Calculated properties

When InCu₂Mg₂ (P4/mbm) is calculated with DFT (r2SCAN), the colour CIELAB (L*) is 94, the colour CIELAB (a*) is -1, the colour CIELAB (b*) is 3 and the colour CIELAB (C*) is 3.

We ran DFT (r2SCAN) on CuRhNi₂ (P4/mmm) and found that its colour CIELAB (L*) is 88, its colour CIELAB (a*) is 1, its colour CIELAB (b*) is 4 and its colour CIELAB (C*) is 4.